DFT results

3R-InCuO$_{2}$, +0.75% biaxial strain in the (0001) plane; DFT-PBE; a-axis lattice constant 3.385 Å; lattice constant c 17.39 Å; density 6.074 g/cm³; average nearest-neighbour interatomic distance 1.938 Å; minimum first-shell distance around O 1.844 Å; distance from O to its farthest first-shell neighbor 1.844 Å [measured: unstrained InCuO2 (delafossite, R-3m): a = 3.292, c = 17.388 Å]